Compound  Space group  Method  Result
KCuZrS3  Cmcm  DD-RSH-CAM with spin-orbit coupling  calculated excess of the smallest direct bandgap over the fundamental bandgap at the DD-RSH-CAM level 0.04 eV
CuGaSeS  I212121  Boltzmann equation in r2SCAN  coherence fraction κ_C/(κ_P + κ_C) at 300 K from r2SCAN BTE calculations 1.69 %; ratio of maximum to minimum directional lattice thermal conductivity at 300 K from the Boltzmann transport equation with the r2SCAN functional 1.05; smallest principal value of the lattice thermal conductivity tensor at 300 K from the Boltzmann transport equation with r²SCAN 6.92 W/mK; r2SCAN BTE mode-averaged phonon linewidth normalized by frequency at 300 K 2.29 %; mean κ_lat at T = 300 K obtained by solving the phonon Boltzmann equation with r2SCAN force constants 7.11 W/mK